* Fe₂S₃ (iron(III) sulfide) (Imm2): r2SCAN magnetic moment 0.00 Bohr magnetons per atom
* TlC₄Cl (P1): r²SCAN+rVV10 magnetic moment 0.00 Bohr magnetons per atom
* ordered Cs₀.₂Rb₀.₈F (P4/m): r²SCAN+rVV10 magnetic moment 0.00 Bohr magnetons per atom
* LiNi2F6 (P42/mnm): r2SCAN magnetic moment 0.00 Bohr magnetons per atom
* Na₂KBN₂ (I4/mmm): PBE magnetic moment 0.00 Bohr magnetons per atom
* CdSmCsSe₃ (Cmcm): PBE (remark: 4f moments left out) magnetic moment 0.00 Bohr magnetons per atom
* Cu3Mn4IrO12 (R-3): r2SCAN magnetic moment 0.00 Bohr magnetons per atom
* In₂PtTh (Cmcm): r2SCAN magnetic moment 0.00 Bohr magnetons per atom
* Tl₁₀Cd₃Cs₅ (Amm2): r²SCAN+rVV10 magnetic moment 0.00 Bohr magnetons per atom
* Ni₂Zr₂H (Pm): r2SCAN magnetic moment 0.00 Bohr magnetons per atom
* Ga₂ReGe (P4₂/mnm): PBE magnetic moment 0.00 Bohr magnetons per atom
* Cr4Pt3Ge (I4/mmm): PBE magnetic moment 0.00 Bohr magnetons per atom
* BeFe₄B (P4/nbm): r2SCAN magnetic moment 1.64 Bohr magnetons per atom
* NaIO₄ (sodium periodate) (P2/c): r2SCAN magnetic moment 0.00 Bohr magnetons per atom
* Zn₃AuRh₂U₃ (P6̄2m): r2SCAN magnetic moment 0.00 Bohr magnetons per atom
* CsLi5S3 (P4/nmm): r2SCAN magnetic moment 0.00 Bohr magnetons per atom